Calculated properties

monoclinic HfO2 (No. 14), C_O–F_O pair, charge +2, spin 1/2, on the O site with 3 Hf at a mean 2.08 Å and the O site with 3 Hf at a mean 2.08 Å, about C1 symmetry, nucleus: Hf with 7 O at 2.03 to 2.23 Å, 3.14 Å from the atom with the most spin by HSE06 (remark: the isotropic part lacks core polarization) -> principal component of A(¹⁷⁷Hf) with the smallest absolute value 25.8 MHz, intermediate-magnitude principal value of the ¹⁷⁷Hf hyperfine tensor 26.4 MHz, principal component of A(¹⁷⁷Hf) with the largest absolute value 32.0 MHz
HfZrO4 (Pc), interstitial N, polar orthorhombic phase, Hf and Zr in alternate (001) planes, charge -2, spin 1/2, about C1 symmetry, nucleus: Hf with 8 O at 2.06 to 2.34 Å, 4.07 Å from the atom with the most spin by HSE06 (remark: this charge is never the stable one; the isotropic part lacks core polarization) -> principal component of A(¹⁷⁷Hf) with the smallest absolute value 26.0 MHz, intermediate-magnitude principal value of the ¹⁷⁷Hf hyperfine tensor 26.2 MHz, principal component of A(¹⁷⁷Hf) with the largest absolute value 37.7 MHz